Relaxed structures from a DFT study of an ordered monolayer of the thiol C11H24OS (R-SH → RS* + H*, R = 11-hydroxyundecyl, H* on a surface anion) on bare AlN(10-10)

They can include metastable forms, forms that only their symmetry keeps from distorting, and reference structures, such as a clean host or a free molecule. Many lattices were held, and may come from another functional. Learned potentials proposed many of the starting structures, and made any amorphous part.

A slab (24 Al, 22 C, 48 H, 24 N, 2 O and 2 S atoms), relaxed in rev-vdW-DF2 with the first 24 atoms held:
122
Lattice="-7.8182 1.4622 0 -0.3952 -5.8486 0 0 0 42" pbc="T T F"
N -2.651 -4.917 1
N -7.731 -1.993 1
N -4.993 -0.531 1
Al -6.907 -3.536 1.201
Al -4.17 -2.074 1.201
Al -1.432 -0.612 1.201
Al -1.557 -3.671 1.763
N -5.19 -3.458 1.84
N -2.452 -1.996 1.84
Al -6.638 -0.746 1.763
Al -3.9 0.716 1.763
N -7.532 0.928 1.84
N -1.293 -4.165 3.64
N -6.374 -1.241 3.64
N -3.636 0.221 3.64
Al -0.405 -5.829 3.68
Al -5.485 -2.905 3.68
Al -2.747 -1.443 3.68
Al -2.936 -4.384 4.512
N -6.57 -4.168 4.535
Al -0.198 -2.921 4.512
N -3.832 -2.706 4.535
N -1.094 -1.244 4.535
Al -5.279 0.003 4.512
N -2.673 -4.898 6.319
Al -6.846 -3.649 6.345
Al -4.118 -2.178 6.346
N -7.731 -1.968 6.324
Al -1.372 -0.722 6.346
N -5.01 -0.504 6.356
Al -1.576 -3.638 7.185
N -2.483 -1.965 7.236
N -7.529 0.944 7.226
Al -4.297 -5.111 7.258
N -5.204 -3.429 7.269
Al -6.656 -0.731 7.265
N -1.282 -4.183 8.93
Al -0.049 -0.021 9.027
Al -5.486 -2.9 9.061
Al -2.697 -1.431 9.067
N -6.391 -1.246 9.133
N -3.617 0.235 9.092
N -6.584 -4.173 9.904
Al -0.335 -2.873 9.903
N -3.807 -2.75 9.923
N -1.097 -1.226 9.9
Al -2.834 -4.386 9.953
Al -5.266 0.023 9.985
H -6.781 -3.884 10.875
H -3.971 -2.398 10.884
S -1.31 -4.081 11.831
S -4.692 -0.309 12.138
H -7.104 0.149 12.282
H -1.938 -1.824 12.432
C -1.81 -2.76 13.004
C -6.296 -0.047 13.011
H -3.952 -3.019 13.235
H -6.457 -3.804 13.501
H -6.54 -0.999 13.515
H -0.936 -2.632 13.661
C -3.039 -3.061 13.855
C -6.23 1.086 14.03
H -0.556 -0.137 14.199
H -2.984 -4.084 14.27
H -3.004 -1.014 14.53
H -5.353 0.937 14.688
C -7.507 1.168 14.868
C -3.108 -2.021 14.979
H -5.259 -1.864 15.186
H -7.756 -2.596 15.437
H -7.672 0.192 15.368
H -2.229 -2.154 15.64
C -4.376 -2.039 15.83
C -7.869 -3.583 15.93
H -2.194 -4.86 16.2
H -4.519 -3.041 16.28
H -4.126 0.01 16.461
H -6.97 -3.71 16.563
C -1.294 -5.029 16.82
C -4.317 -0.976 16.93
H -6.452 -0.688 17.168
H -1.033 -0.181 17.278
H -1.048 -2.978 17.459
H -3.438 -1.172 17.575
C -5.565 -0.874 17.805
C -1.22 -3.972 17.919
H -3.351 -3.688 18.193
H -5.75 -1.846 18.305
H -5.67 -4.649 18.351
H -0.329 -4.164 18.549
C -2.457 -3.894 18.813
C -5.452 0.23 18.859
H -7.575 0.526 19.139
H -2.638 -4.878 19.286
H -2.097 -1.849 19.377
H -4.555 0.051 19.481
C -6.676 0.351 19.761
C -2.31 -2.813 19.882
H -4.424 -2.464 20.214
H -6.788 -3.419 20.306
H -6.85 -0.618 20.271
H -1.411 -3.029 20.491
C -6.958 -4.39 20.814
C -3.507 -2.62 20.814
H -1.276 -5.571 21.035
H -3.102 -0.52 21.093
H -3.675 -3.532 21.418
H -6.074 -4.565 21.454
C -0.399 -5.769 21.676
C -3.273 -1.413 21.723
H -5.359 -1.023 22.181
H -0.181 -0.899 22.158
H -7.944 -2.253 22.31
H -2.34 -1.569 22.295
C -4.385 -1.077 22.702
C -0.342 -4.706 22.756
O -4.183 0.21 23.313
O -1.631 -4.675 23.419
H -3.217 0.379 23.368
H -7.361 -3.475 23.484
H -4.471 -1.864 23.479
H -1.591 -4.03 24.148

A slab (24 Al, 22 C, 48 H, 24 N, 2 O and 2 S atoms), relaxed in rev-vdW-DF2 with the first 24 atoms held:
122
Lattice="8.2133 4.3864 0 -2.3426 4.3864 0 0 0 42" pbc="T T F"
N 0.482 2.393 1
N 3.22 3.856 1
N 5.958 5.318 1
Al 1.306 0.851 1.201
Al 4.044 2.313 1.201
Al 6.782 3.775 1.201
Al -1.162 2.178 1.763
Al 1.576 3.64 1.763
N -2.057 3.853 1.84
Al 4.313 5.102 1.763
N 0.681 5.315 1.84
N 3.419 6.777 1.84
N -0.898 1.683 3.64
N 1.839 3.146 3.64
N 4.577 4.608 3.64
Al -0.01 0.019 3.68
Al 2.728 1.481 3.68
Al 5.466 2.944 3.68
Al 0.197 2.927 4.512
Al 2.935 4.389 4.512
N -0.699 4.605 4.535
Al 5.672 5.851 4.512
N 2.039 6.067 4.535
N 4.776 7.529 4.535
Al 1.375 0.741 6.348
N 0.489 2.424 6.324
Al 6.834 3.666 6.336
N 5.928 5.33 6.315
Al 4.096 2.2 6.355
N 3.204 3.883 6.362
Al -1.174 2.2 7.17
N 6.136 8.25 7.207
Al 1.555 3.661 7.285
Al 4.307 5.128 7.253
N 0.672 5.349 7.264
N 3.407 6.806 7.262
N 7.316 6.036 8.92
Al 0.055 0.031 9.018
Al 5.457 2.95 9.043
Al 2.671 1.432 9.102
N 1.821 3.135 9.133
N 4.604 4.633 9.101
Al 0.075 2.931 9.911
N -0.711 4.567 9.908
Al 5.746 5.912 9.918
N 2.039 6.056 9.906
N 4.78 7.53 9.906
Al 2.942 4.396 9.993
H 1.86 6.39 10.872
H 4.678 7.852 10.881
S 7.178 6.116 11.817
S 3.53 4.028 12.141
H 1.114 4.435 12.27
H -1.556 3.983 12.467
C -1.586 3.02 13.005
C 1.901 4.16 12.998
H 4.446 7.332 12.981
H 1.651 3.156 13.384
H 2.138 6.184 13.701
C 5.282 7.201 13.694
H -0.789 3.032 13.765
C 1.927 5.186 14.125
H 5.195 6.169 14.078
H -0.222 5.413 14.171
H 7.649 4.846 14.426
H 2.757 4.953 14.819
C 5.155 8.215 14.838
H 5.336 3.961 14.892
C 0.601 5.212 14.885
H 0.399 4.208 15.307
H 3.068 2.866 15.593
C 6.173 3.791 15.598
H 5.986 8.052 15.553
C 2.893 1.856 16.008
H 3.672 7.168 16.023
H 0.733 2.003 16.059
H 6.288 5.84 16.286
C 6.129 4.833 16.719
H 1.383 6.06 16.716
C 1.568 1.834 16.769
H 3.975 5.004 16.847
H 1.403 0.82 17.186
H 6.985 4.666 17.404
H 1.646 3.877 17.47
C 4.832 4.832 17.528
C 1.502 2.863 17.891
H -0.658 2.994 18.009
H 4.67 3.828 17.964
H 4.993 6.883 18.211
H 2.354 2.705 18.58
C 4.805 5.88 18.644
C 0.2 2.831 18.69
H 2.658 6.09 18.7
H 0.055 1.82 19.121
H 0.327 4.879 19.349
H 5.643 5.694 19.344
C 3.484 5.895 19.412
C 0.186 3.877 19.8
H 3.286 4.89 19.827
H -1.968 4.051 20.011
H 5.984 3.545 20.147
H 3.61 2.778 20.433
H 1.06 3.725 20.463
C 3.409 6.923 20.544
C -1.081 3.896 20.655
H -1.218 2.912 21.143
H 1.482 1.584 21.203
C 4.369 2.546 21.202
H 4.189 6.704 21.299
H 1.808 5.922 21.585
C -0.994 4.997 21.709
H 4.631 4.541 22.012
H 7.427 5.221 22.032
C 4.222 3.565 22.328
H -0.097 4.831 22.332
C 0.147 0.726 22.621
O 2.855 3.839 22.678
H 2.414 3.026 23
H 4.797 3.237 23.218
H 5.915 8.597 23.255
O 0.365 1.898 23.438
H -0.331 1.954 24.118

A slab (24 Al, 22 C, 48 H, 24 N, 2 O and 2 S atoms), relaxed in rev-vdW-DF2 with the first 24 atoms held:
122
Lattice="8.2133 4.3864 0 -2.3426 4.3864 0 0 0 42" pbc="T T F"
N 0.482 2.393 1
N 3.22 3.856 1
N 5.958 5.318 1
Al 1.306 0.851 1.201
Al 4.044 2.313 1.201
Al 6.782 3.775 1.201
Al -1.162 2.178 1.763
Al 1.576 3.64 1.763
N -2.057 3.853 1.84
Al 4.313 5.102 1.763
N 0.681 5.315 1.84
N 3.419 6.777 1.84
N -0.898 1.683 3.64
N 1.839 3.146 3.64
N 4.577 4.608 3.64
Al -0.01 0.019 3.68
Al 2.728 1.481 3.68
Al 5.466 2.944 3.68
Al 0.197 2.927 4.512
Al 2.935 4.389 4.512
N -0.699 4.605 4.535
Al 5.672 5.851 4.512
N 2.039 6.067 4.535
N 4.776 7.529 4.535
Al 1.362 0.742 6.338
N 0.458 2.408 6.318
N 3.223 3.885 6.327
Al 4.11 2.202 6.35
Al 6.834 3.663 6.351
N 5.941 5.344 6.355
Al -1.169 2.202 7.247
Al 1.564 3.663 7.187
N 0.66 5.327 7.214
N -2.068 3.878 7.251
Al 4.293 5.127 7.274
N 3.41 6.813 7.256
N 1.845 3.115 8.95
Al 8.198 4.405 9.034
Al 0.444 5.868 9.035
N -0.879 1.694 9.082
Al 5.411 2.898 9.092
N 4.559 4.598 9.126
Al 0.255 2.953 9.93
Al 2.819 4.42 9.886
N -0.694 4.577 9.891
N 2.032 6.038 9.901
N 4.774 7.516 9.887
Al 5.672 5.863 9.978
H -0.786 4.935 10.857
H 4.62 7.857 10.856
S 1.643 2.957 11.789
S 6.406 5.553 12.086
H 4.036 5.449 12.735
H 4.889 3.179 13.213
H -0.285 3.394 13.189
C 5.001 5.335 13.258
C 0.777 3.192 13.4
H 0.713 1.057 13.522
C 5.113 3.978 13.947
H 1.206 4.07 13.908
H 5.069 6.153 13.997
C 0.945 1.899 14.198
H 6.165 3.83 14.255
H 2.007 1.784 14.482
H 3.153 3.935 14.89
H -1.005 1.893 15.138
H 1.893 6.056 15.144
C 4.216 3.828 15.176
H 5.928 8.382 15.317
C 0.054 1.764 15.433
C 4.432 2.484 15.869
H 4.423 4.649 15.89
C 0.245 0.391 16.081
H 3.159 6.773 16.142
H 0.269 2.563 16.168
H -1.035 4.658 16.369
H 2.505 2.381 16.851
H 1.265 4.501 17.001
H 6.51 4.612 17.014
C 3.574 2.269 17.114
H 5.28 6.739 17.115
C 7.575 4.506 17.296
C 1.458 5.289 17.756
H 3.785 3.067 17.853
C 5.469 7.506 17.893
H 2.525 5.183 18.028
H -0.454 0.89 18.07
H 6.539 7.402 18.157
H -0.476 5.151 18.719
H 0.599 2.875 18.818
H 4.655 5.052 18.914
H 3.542 7.313 18.859
C 0.591 5.03 18.987
C 4.612 7.204 19.121
C 0.808 3.644 19.588
C 4.855 5.811 19.696
H 1.877 3.52 19.848
H 0.796 5.799 19.756
H 5.926 5.7 19.949
H 4.809 7.96 19.905
H -0.05 1.212 20.628
H -1.119 3.497 20.565
H 4.046 3.352 20.684
H 2.935 5.622 20.68
C -0.051 3.371 20.822
C 4.005 5.503 20.929
C 0.172 1.974 21.399
C 4.248 4.097 21.475
H 0.161 4.136 21.593
H 1.235 1.836 21.671
H 4.211 6.255 21.715
H 5.31 3.972 21.754
H 2.307 3.915 22.412
H 6.45 6.229 22.355
C -0.696 1.699 22.611
C 3.373 3.772 22.671
O 3.625 2.399 23.05
O 7.759 4.726 23.038
H -0.455 2.412 23.425
H 3.601 4.454 23.514
H 2.972 2.141 23.725
H 7.11 4.503 23.73

A slab (16 Al, 11 C, 24 H, 16 N, 1 O and 1 S atoms), relaxed in rev-vdW-DF2 with the first 16 atoms held:
69
Lattice="5.4756 2.9243 0 -2.3426 4.3864 0 0 0 42" pbc="T T F"
N 0.482 2.393 1
N 3.22 3.856 1
Al 1.306 0.851 1.201
Al 4.044 2.313 1.201
Al -1.162 2.178 1.763
Al 1.576 3.64 1.763
N -2.057 3.853 1.84
N 0.681 5.315 1.84
N -0.898 1.683 3.64
N 1.839 3.146 3.64
Al -0.01 0.019 3.68
Al 2.728 1.481 3.68
Al 0.197 2.927 4.512
Al 2.935 4.389 4.512
N -0.699 4.605 4.535
N 2.039 6.067 4.535
Al 1.371 0.747 6.347
N 0.489 2.429 6.331
N 3.188 3.866 6.332
Al 4.095 2.193 6.351
Al -1.176 2.201 7.175
N -2.06 3.874 7.209
Al 1.564 3.667 7.285
N 0.655 5.342 7.277
N -0.882 1.66 8.932
Al 3.083 7.283 9.018
Al 2.796 1.495 9.116
N 1.843 3.148 9.18
Al 0.12 2.894 9.905
Al 2.988 4.505 9.922
N -0.704 4.589 9.898
N 2.07 6.065 9.922
H -0.933 4.857 10.868
S -0.779 1.826 11.839
H 0.337 4.585 12.533
H 3.444 6.662 12.634
C -1.205 3.138 13.05
C -0.007 4.013 13.417
H 0.847 3.375 13.715
H 3.891 5.542 13.946
H 3.364 2.188 13.975
H 1.092 1.172 14.277
C -0.342 4.988 14.548
C 0.8 5.952 14.866
H 1.723 5.371 15.068
H -0.603 4.413 15.458
H 4.256 4.036 15.584
H 1.944 3.074 15.859
C 2.847 2.465 16.066
C 4.005 3.386 16.445
H 4.911 2.776 16.634
H 2.585 1.835 16.938
H -0.447 2.948 17.125
H 2.774 4.819 17.503
C 3.71 4.249 17.672
C -0.64 2.302 18.005
H 0.301 1.742 18.173
H 3.516 3.592 18.543
H 0.298 4.837 18.552
H -1.911 3.692 19.067
C -0.938 3.186 19.216
C 0.154 4.229 19.464
H 1.124 3.736 19.661
H -1.069 2.551 20.114
H 1.204 1.287 20.42
C -0.173 5.165 20.611
O 3.235 1.746 20.718
H 2.989 2.409 21.388
H -0.274 4.596 21.557

A slab (16 Al, 11 C, 24 H, 16 N, 1 O and 1 S atoms), relaxed in rev-vdW-DF2 with the first 16 atoms held:
69
Lattice="-5.0804 2.9243 0 -0.3952 -5.8486 0 0 0 42" pbc="T T F"
N -4.994 -0.531 1
N -2.256 0.931 1
Al -4.17 -2.074 1.201
Al -1.432 -0.612 1.201
Al -1.557 -3.671 1.763
N -2.452 -1.996 1.84
Al -3.9 0.716 1.763
N -4.794 2.39 1.84
N -1.293 -4.165 3.64
N -3.636 0.221 3.64
Al -0.405 -5.829 3.68
Al -2.747 -1.443 3.68
Al -2.936 -4.384 4.512
Al -0.198 -2.921 4.512
N -3.832 -2.706 4.535
N -1.094 -1.244 4.535
Al -1.379 -0.719 6.342
N -5.012 -0.518 6.334
N -2.263 0.963 6.331
Al -4.104 -2.189 6.353
N -2.442 -1.986 7.235
Al -3.922 0.753 7.192
Al -1.564 -3.659 7.267
N -4.831 2.43 7.254
N -3.608 0.201 8.941
Al -2.761 -1.493 9.04
Al -5.449 -2.886 9.089
N -1.304 -4.16 9.174
N -3.839 -2.676 9.909
N -1.071 -1.287 9.925
Al -5.171 0.01 9.938
Al -2.673 1.53 9.9
H -1.272 -0.984 10.891
S -3.651 0.373 11.863
H -4.537 2.596 12.24
H -2.486 -3.156 12.671
C -4.06 1.848 12.893
C -3.179 -3.415 13.498
H -4.766 1.527 13.678
H -3.438 -2.451 13.975
H -0.449 -3.691 14.131
H -1.93 0.523 14.058
C -2.482 -4.326 14.508
C -1.139 -3.78 14.994
H -1.278 -2.752 15.387
H -2.76 1.366 15.374
H -5.425 -2.751 15.675
H -3.536 -1.073 15.747
C -0.495 -4.651 16.074
C -4.243 -1.184 16.591
H -1.199 -4.76 16.921
H -4.399 -0.162 16.991
H -3.444 -3.078 17.272
H -1.571 -1.402 17.33
C -3.604 -2.056 17.673
C -2.273 -1.501 18.181
H -4.305 -2.168 18.522
H -2.43 -0.468 18.555
H -4.69 1.248 18.821
H -1.473 -3.373 18.907
C -1.615 -2.338 19.28
C -0.263 -1.768 19.712
H -0.395 -0.745 20.113
H -2.29 -2.408 20.154
H -2.806 0.927 20.318
H -4.513 -0.73 20.4
C -4.627 0.314 20.76
O -3.351 0.863 21.125
H -5.207 0.277 21.694

A slab (16 Al, 11 C, 24 H, 16 N, 1 O and 1 S atoms), relaxed in rev-vdW-DF2 with the first 16 atoms held:
69
Lattice="5.4756 2.9243 0 -2.3426 4.3864 0 0 0 42" pbc="T T F"
N 0.482 2.393 1
N 3.22 3.856 1
Al 1.306 0.851 1.201
Al 4.044 2.313 1.201
Al -1.162 2.178 1.763
Al 1.576 3.64 1.763
N -2.057 3.853 1.84
N 0.681 5.315 1.84
N -0.898 1.683 3.64
N 1.839 3.146 3.64
Al -0.01 0.019 3.68
Al 2.728 1.481 3.68
Al 0.197 2.927 4.512
Al 2.935 4.389 4.512
N -0.699 4.605 4.535
N 2.039 6.067 4.535
Al 1.366 0.735 6.35
Al 4.105 2.203 6.345
N 0.467 2.415 6.34
N 3.21 3.878 6.329
Al 1.57 3.67 7.22
Al 4.29 5.124 7.234
N 0.675 5.343 7.235
N 3.399 6.8 7.245
N 1.856 3.136 9.038
Al -2.305 4.405 9.078
N 4.57 4.588 9.069
Al 0.365 5.829 9.061
Al 0.152 3.023 9.737
N -0.684 4.588 9.907
N 2.049 6.046 9.875
Al 2.92 4.379 9.983
H 1.887 6.372 10.849
H 1.484 2.104 11.582
S 3.166 3.817 12.15
C 1.723 2.714 12.484
H 0.847 3.328 12.757
H -1.616 4.527 13.026
H 0.65 5.575 13.32
C 2.075 1.736 13.605
C 0.944 0.757 13.92
H 0.013 1.316 14.131
H 2.336 2.317 14.51
H 3.039 5.568 14.581
H -0.149 3.662 14.898
C -1.073 4.239 15.108
C 3.271 6.198 15.461
H 2.351 6.779 15.674
H -0.835 4.866 15.99
H 2.218 3.717 16.166
H 4.51 4.719 16.442
C 3.597 5.308 16.659
C 2.461 4.359 17.036
H 1.543 4.945 17.24
H 3.852 5.941 17.532
H 1.397 1.91 17.688
H 3.705 2.901 18.036
C 2.779 3.473 18.241
C 1.65 2.504 18.588
H 0.737 3.072 18.847
H 3.006 4.111 19.118
H -1.847 4.511 19.115
H 0.539 5.336 19.472
C 1.993 1.553 19.736
C 0.843 0.613 20.048
H -0.006 1.187 20.465
H 2.25 2.126 20.645
O -1.044 4.005 20.986
H -1.814 3.489 21.286

A slab (40 Al, 22 C, 48 H, 40 N, 2 O and 2 S atoms), relaxed in rev-vdW-DF2 with the first 40 atoms held:
154
Lattice="-1.9475 10.235 0 -7.8182 1.4622 0 0 0 42" pbc="T T F"
N -2.256 0.931 1
N -7.336 3.856 1
N -4.598 5.318 1
N -1.861 6.78 1
N -6.941 9.704 1
Al -6.512 2.313 1.201
Al -3.774 3.775 1.201
Al -1.037 5.237 1.201
Al -6.117 8.161 1.201
Al -3.379 9.623 1.201
Al -1.162 2.178 1.763
N -4.794 2.39 1.84
N -2.057 3.852 1.84
Al -6.243 5.102 1.763
Al -3.505 6.564 1.763
N -7.137 6.777 1.84
N -4.399 8.239 1.84
Al -8.585 9.489 1.763
Al -5.847 10.951 1.763
N -9.48 11.163 1.84
N -0.898 1.683 3.64
N -5.979 4.608 3.64
N -3.241 6.07 3.64
N -8.321 8.994 3.64
N -5.583 10.456 3.64
Al -0.01 0.019 3.68
Al -5.09 2.944 3.68
Al -2.352 4.406 3.68
Al -7.433 7.33 3.68
Al -4.695 8.792 3.68
Al -2.541 1.465 4.512
N -6.175 1.681 4.535
N -3.437 3.143 4.535
Al -7.621 4.389 4.512
Al -4.884 5.851 4.512
N -8.517 6.067 4.535
Al -2.146 7.314 4.512
N -5.78 7.529 4.535
N -3.042 8.991 4.535
Al -7.226 10.238 4.512
N -2.268 0.951 6.318
Al -3.729 3.672 6.344
N -7.322 3.882 6.332
N -4.638 5.339 6.332
Al -8.789 6.581 6.349
N -1.871 6.794 6.315
Al -3.316 9.517 6.341
Al -6.443 2.195 6.358
Al -6.062 8.044 6.361
N -6.952 9.735 6.365
Al -3.895 0.762 7.237
Al -1.162 2.203 7.181
N -2.078 3.857 7.208
Al -3.532 6.597 7.178
N -4.404 8.284 7.234
Al -8.613 9.483 7.24
N -9.489 11.163 7.237
N -4.804 2.434 7.279
Al -6.265 5.137 7.29
N -7.161 6.809 7.257
N -0.856 1.655 8.941
N -3.257 6.04 8.925
Al -2.309 4.416 9.006
Al -7.762 1.465 9.052
Al -5.134 2.924 9.122
Al -7.424 7.278 9.144
Al -4.722 8.752 9.061
N -8.365 8.956 9.11
N -5.527 10.474 9.099
N -5.99 4.613 9.196
Al -7.268 10.308 9.725
Al -2.444 1.517 9.899
N -6.157 1.636 9.93
N -3.416 3.131 9.897
Al -7.755 4.446 9.918
Al -4.871 5.995 9.904
N -8.561 6.064 9.914
Al -2.231 7.22 9.93
N -5.786 7.557 9.903
N -3.017 8.951 9.909
H -3.51 3.48 10.862
H -3.161 9.273 10.879
S -1.146 1.601 11.856
S -3.363 6.22 11.866
H -4.63 8.27 12.134
H -4.035 1.612 12.193
H -6.161 6.315 12.432
H -2.38 3.556 12.6
C -4.37 7.441 12.811
C -2.241 2.536 12.997
H -6.356 1.62 13.248
C -3.571 1.806 13.182
C -5.649 6.772 13.302
H -6.882 8.552 13.259
H -4.788 3.558 13.546
H -8.39 6.582 13.484
H -3.382 0.812 13.63
H -3.755 7.819 13.644
C -4.579 2.583 14.031
H -1.71 2.631 13.957
H -5.4 5.95 13.999
C -6.634 7.736 13.968
C -5.89 1.819 14.233
C -7.914 7.01 14.387
H -1.448 7.24 14.468
H -2.803 10.292 14.526
H -7.17 3.518 14.632
H -2.836 5.18 14.731
H -7.616 11.066 14.683
H -6.163 8.217 14.848
H -4.129 2.818 15.014
H -7.64 6.149 15.031
C -6.881 2.568 15.126
C -8.93 7.879 15.13
C -0.319 0.3 15.465
C -2.322 5.612 15.611
H -4.984 10.224 15.741
H -3.692 7.278 15.834
H -1.969 9.567 15.914
H -1.53 2.018 16.018
H -4.978 5.094 16.007
H -8.443 8.364 15.998
H -6.372 2.858 16.066
H -1.97 4.754 16.219
C -1.266 1.023 16.425
C -3.326 6.421 16.434
C -4.497 10.474 16.705
H -7.235 10.182 16.801
C -4.524 5.584 16.889
H -5.92 7.23 16.966
H -3.785 1.963 17.128
H -7.251 5.091 17.06
H -4.24 9.503 17.171
H -2.818 6.867 17.311
H -0.745 1.232 17.38
H -4.172 4.759 17.54
C -3.555 0.983 17.588
C -5.606 6.389 17.613
C -6.797 10.427 17.785
C -6.831 5.547 17.975
H -8.221 7.208 18.013
H -6.139 1.899 18.106
H -6.581 9.464 18.283
H -5.178 6.849 18.526
H -3.092 1.212 18.567
H -6.539 4.711 18.637
C -7.84 11.172 18.597
C -7.925 6.354 18.651
O -9.015 10.34 18.683
O -1.232 4.016 18.872
H -1.909 9.391 19.105
H -1.953 4.537 19.269
H -5.503 1.164 19.609
H -7.561 6.766 19.613

A slab (40 Al, 22 C, 48 H, 40 N, 2 O and 2 S atoms), relaxed in rev-vdW-DF2 with the first 40 atoms held:
154
Lattice="-1.9475 10.235 0 -7.8182 1.4622 0 0 0 42" pbc="T T F"
N -2.256 0.931 1
N -7.336 3.856 1
N -4.598 5.318 1
N -1.861 6.78 1
N -6.941 9.704 1
Al -6.512 2.313 1.201
Al -3.774 3.775 1.201
Al -1.037 5.237 1.201
Al -6.117 8.161 1.201
Al -3.379 9.623 1.201
Al -1.162 2.178 1.763
N -4.794 2.39 1.84
N -2.057 3.852 1.84
Al -6.243 5.102 1.763
Al -3.505 6.564 1.763
N -7.137 6.777 1.84
N -4.399 8.239 1.84
Al -8.585 9.489 1.763
Al -5.847 10.951 1.763
N -9.48 11.163 1.84
N -0.898 1.683 3.64
N -5.979 4.608 3.64
N -3.241 6.07 3.64
N -8.321 8.994 3.64
N -5.583 10.456 3.64
Al -0.01 0.019 3.68
Al -5.09 2.944 3.68
Al -2.352 4.406 3.68
Al -7.433 7.33 3.68
Al -4.695 8.792 3.68
Al -2.541 1.465 4.512
N -6.175 1.681 4.535
N -3.437 3.143 4.535
Al -7.621 4.389 4.512
Al -4.884 5.851 4.512
N -8.517 6.067 4.535
Al -2.146 7.314 4.512
N -5.78 7.529 4.535
N -3.042 8.991 4.535
Al -7.226 10.238 4.512
N -2.278 0.949 6.316
N -7.344 3.87 6.317
Al -8.793 6.589 6.344
N -1.871 6.798 6.326
Al -3.327 9.514 6.342
Al -6.445 2.191 6.352
Al -3.719 3.668 6.352
N -4.619 5.35 6.352
Al -6.05 8.044 6.362
N -6.94 9.73 6.357
Al -1.186 2.21 7.179
N -4.806 2.427 7.245
N -2.065 3.891 7.227
Al -6.275 5.108 7.239
Al -3.509 6.603 7.227
Al -8.601 9.498 7.223
N -9.499 11.16 7.214
Al -3.896 0.765 7.252
N -7.156 6.793 7.254
N -4.406 8.279 7.268
N -0.912 1.65 8.926
Al -7.792 1.484 9.013
Al -5.065 2.918 9.127
Al -2.382 4.363 9.056
N -6.016 4.579 9.097
N -3.216 6.069 9.052
Al -7.379 7.309 9.09
Al -4.714 8.764 9.11
N -8.317 8.961 9.057
N -5.532 10.474 9.14
Al -4.931 5.929 9.73
Al -7.286 10.353 9.717
Al -2.511 1.634 9.918
N -6.189 1.672 9.858
N -3.443 3.175 9.922
Al -7.688 4.291 9.923
N -8.498 6.006 9.899
N -5.76 7.5 9.933
N -3.013 8.983 9.904
Al -2.142 7.305 9.976
H -8.711 6.349 10.854
H -3.123 9.27 10.89
H -8.266 10.14 11.61
S -0.763 1.749 11.822
H -7.031 5.671 12.227
S -1.888 6.797 12.174
H -7.358 8.835 12.463
C -8.298 9.416 12.455
H -5.279 1.632 12.774
H -1.619 3.82 12.803
C -0.849 3.083 13.084
C -7.284 5.189 13.195
H -5.705 7.486 13.274
H -6.522 4.403 13.355
H -9.364 10.862 13.648
C -5.287 1.056 13.721
C -8.409 10.307 13.687
H -6.281 10.724 13.752
H -1.147 2.619 14.037
H -4.059 3.521 13.961
H -7.996 6.982 14.172
H -5.001 6.243 14.311
C -7.173 6.252 14.287
C -5.827 6.979 14.253
H -4.32 9.341 14.386
H -8.43 9.689 14.603
H -6.256 2.632 14.845
C -5.326 2.034 14.893
H -3.196 2.333 14.943
C -4.11 2.958 14.915
H -2.756 5.366 15.165
H -7.311 5.785 15.281
C -5.69 7.99 15.388
H -3.526 8.119 15.384
H -6.551 8.686 15.362
C -4.396 8.802 15.352
H -1.007 0.956 15.562
H -5.375 1.473 15.846
C -4.084 3.93 16.093
H -1.934 4.143 16.139
H -4.982 4.577 16.072
C -2.827 4.798 16.114
H -1.409 7.133 16.32
H -5.765 7.457 16.356
C -1.093 0.405 16.52
C -4.315 9.801 16.506
H -5.192 10.477 16.462
H -2.156 9.976 16.564
H -7.55 4.27 16.699
H -4.152 3.361 17.042
C -2.767 5.771 17.291
H -3.65 6.438 17.264
C -1.486 6.605 17.29
H -8.425 7.395 17.337
H -7.799 10.32 17.377
H -4.402 9.253 17.465
C -1.044 1.395 17.685
H -1.948 2.036 17.652
H -6.71 3.104 17.739
C -7.613 3.735 17.664
H -2.846 5.208 18.242
H -2.261 8.334 18.349
C -9.233 9.09 18.424
C -7.939 9.883 18.387
H -1.087 0.836 18.639
O -6.445 5.613 18.588
H -7.075 9.214 18.577
C -7.593 4.761 18.781
H -8.525 5.363 18.761
H -5.202 1.152 19.4
H -6.372 6.215 19.35
H -1.507 7.127 19.404
O -8.007 10.923 19.378
H -7.538 4.252 19.763
